First-principles data

crystal & symmetry & system & theory & remark & result \\
\hline
AlBAs2 & P-4m2 & -0.5% biaxial strain in the (001) plane & DFT-r2SCAN & without LO-TO splitting & top optical phonon 616 cm-1 \\
Al2PAs & P-4m2 & +1.2% uniaxial strain along [001] & r2SCANh & - & calculated smallest direct gap 2.316 eV \\
hexagonal boron nitride & - & +4.5% shear strain between [1-100] and [0001] & rVV10 & - & energy relative to the unstrained cell 0.285 meV/atom; shear stress 0.217 GPa \\
Mg2Zn3S3Te2 & R3m & - & DFT-PBEsol & without LO-TO splitting & top optical phonon 384 cm-1 \\
BaSr2CaSe4 & Cmmm & +1.5% biaxial strain in the (010) plane, other dimensions held & DFT-r2SCAN & without LO-TO splitting & top optical phonon 186 cm-1 \\
hafnium tin platinum selenide (HfSnPt$_2$Se$_8$) & P2/m & +1.2% uniaxial strain along [100] & MACE-MPA-0+D3(BJ) (machine-learned potential) & - & lowest optical phonon at the zone centre (negative if imaginary) -51.58 cm⁻¹ \\
Cs$_2$CoCl$_5$F & I4mm & - & WC & doubtful: it includes the strain energy of another functional's geometry & energy of formation -1.56 eV/atom \\
VTi$_2$S$_3$Se$_3$ & P3m1 & - & HISS & - & net moment 0.14 μB/atom \\
YZrSnC & P-6m2 & - & DFT-r2SCAN & - & density 6.461 g/cm³; mean distance to the nearest neighbour 2.580 Å; lattice constant a 3.482 Å; lattice constant c 15.22 Å; mean distance from the Y site to its 3 nearest neighbours 2.482 Å \\
ordered HfS$_{1.5}$Se$_{0.5}$ & C2/m & - & PET-MAD-S 1.6+D3(BJ) (machine-learned potential) & - & energy of formation -1.81 eV/atom \\
potassium beryllium phosphide (KBeP) & P6$_3$/mmc & - & DFT-PBEsol & doubtful & static permittivity 9.6 \\
palladium dioxide (PdO$_2$) & R-3m & on the lattice of NiO2 & HSE06+D3 & - & mean distance to the nearest neighbour 1.944 Å; mean distance from the Pd site to its 6 nearest neighbours 1.944 Å \\